First-principles data

hexagonal boron nitride, complex of a N antisite on the B site and a Mg-for-B substitution, at the measured lattice, charge 0, spin 1/2, about C1 symmetry, nucleus: B with 3 N at 1.44 to 1.47 Å, 2.46 Å from the atom with the most spin | HSE06 (remark: in a test radical the isotropic part was over 25% off the all-electron value) | principal ¹¹B hyperfine value (smallest in size): -1.58 MHz | principal ¹¹B hyperfine value (middle in size): 3.04 MHz | principal ¹¹B hyperfine value (largest in size): -5.79 MHz | core-polarization part of the isotropic ¹¹B hyperfine coupling: -3.09 MHz
4H-SiC (P63mc), B on Si's site next to Mg on Si's site, 4H polytype, charge -2, spin 1/2, on the quasi-cubic site of Si and the quasi-cubic site of Si, about C1 symmetry, nucleus: B with 4 C at 1.67 to 1.78 Å, part of the defect, 1.67 Å from the atom with the most spin | HSE06 (remark: in a test radical the isotropic part was over 25% off the all-electron value) | principal ¹¹B hyperfine value (smallest in size): -18.3 MHz | principal ¹¹B hyperfine value (middle in size): -21.2 MHz | principal ¹¹B hyperfine value (largest in size): -23.4 MHz | core-polarization part of the isotropic ¹¹B hyperfine coupling: 1.17 MHz
carbon (Fd-3m, #227), complex of a substitutional Si dopant and a substitutional B dopant, charge 0, spin 1/2, about C3v symmetry, nucleus: B with 3 C at 1.54 Å and 1 Si at 1.83 Å, part of the defect and with the most spin | HSE06 (remark: in a test radical the isotropic part was over 25% off the all-electron value) | principal ¹¹B hyperfine value (smallest in size): -5.27 MHz | principal ¹¹B hyperfine value (middle in size): -5.27 MHz | principal ¹¹B hyperfine value (largest in size): 80.7 MHz | core-polarization part of the isotropic ¹¹B hyperfine coupling: -38.2 MHz